HSE06 ΔSCF on r2SCAN geometries predicts that a Zn atom (neighbours O at 1.97, 2.04, 2.06 and 2.25 Å; H at 1.66 Å; nearest metal Zn at 2.98 Å; 1.66 Å from the defect) at interstitial H (charge -1; as H on metal; nearest metals Zn at 1.7 Å, Ga at 1.7 Å, Zn at 2.8 Å, Zn at 2.9 Å and Ga at 3.1 Å) in amorphous In-Ga-Zn-O (In:Ga:Zn = 5:1:3) (remark: not checked against measurements; a learned potential made the glass; usually not the lowest form at this charge; includes a lasting rearrangement of the glass; without the cell's charged background, about 0.2 eV higher per unit of positive charge) has a ΔBE(Zn 2p) relative to the Zn mean in the defect-free film of -0.24 eV.
transition-state theory on CCSD(T)//PBE0-D3(BJ) with Lindemann falloff predicts that the gas-phase reaction CH2F2 → CHF + HF (remark: the same calculation in ωB97M-V missed its lab check on main-group rates) has a log10 of the first-order rate constant in s⁻¹ at 300 °C under 100 Pa of N2 of -17.2.
DFT-LDA gives the perovskite phase of AgNbO3 (unstressed P21/c structure, pseudo-cubic axes ordered a ≤ b ≤ c) (remark: the same calculation in r2SCAN+rVV10 missed its lab check) a soft-mode frequency along the a axis of 91 cm⁻¹, a soft TO mode frequency for E ∥ b of 91 cm⁻¹, a soft-mode frequency ωs in the c direction of 158 cm⁻¹, a relative contribution of the soft mode to the lattice dielectric constant along a of 0.12, a fractional soft-mode contribution to ε_ion along b of 0.12 and a soft-mode fraction of the ionic dielectric tensor component ε_ion,cc of 0.14.
HSE06 on r2SCAN geometries predicts that an O vacancy holding one H (charge 0; as H on metal; the missing O was bonded to 5 Zn; nearest metals Zn at 2.0 Å, Zn at 2.2 Å, Zn at 2.2 Å, Zn at 2.4 Å and Zn at 2.4 Å) in a-Ga-Zn-O (cation ratio Ga:Zn = 1:5) (remark: not checked against measurements; a learned potential made the glass; it may ionize in a larger cell; this form is never the stable one in HSE06) has a second-moment width √M2 of the full In, Ga and H ESR hyperfine envelope of 5.8 mT, an overall ESR hyperfine broadening from In, Ga and H nuclei (standard deviation σ, single dominant nucleus excluded) of 1.5 mT and a spin-density participation ratio normalised to a cell of about 150 atoms of 0.049.
r2SCAN+rVV10 predicts that a gain peak (mostly the P-H stretch of PH2 bonded to Si) in the infrared difference spectrum (after less before, reacting groups only, field normal to the surface, 20 cm-1 line width) of the step PH3(g) → PH2* + H* (at the two atoms of one dimer (bare Si and bare Si)) on bare Si(001) slab with the (2×1) reconstruction (cell area 2.4 nm²) (remark: the product may have lower forms) has a harmonic vibrational frequency of 2356 cm⁻¹.
CCSD(T)//ωB97X-D3(BJ) gives the gas-phase dissociation IBr → I + Br (remark: not checked against measurements) a bond dissociation energy D_0 of 1.67 eV.
LC-ωPBE-D3(BJ)/SMD//B3LYP-D4 predicts that the aqueous cleavage of the Si-Cl bond of Si(OSiH3)3-Cl (a cluster model of SiO2 with leftover Cl) by HF2⁻ (3 further explicit waters, etchant at 1 mol/L, an alternative to the lowest path found, direct path with no adduct) (remark: this method missed its lab check) has a ΔG‡(25 °C, largest rise from reactants or any earlier minimum) of 58.7 kJ mol⁻¹.
rev-vdW-DF2 gives CH3NH2 adsorbed at the (011) face of IrSi with Si termination (axis convention b < a < c) (remark: this method missed its lab check) a surface binding energy of the adsorbate, Eb (negative if bound) of -1.57 eV and an E_f [CH4(g)/NH3(g)/H2(g) reference] of -0.53 eV.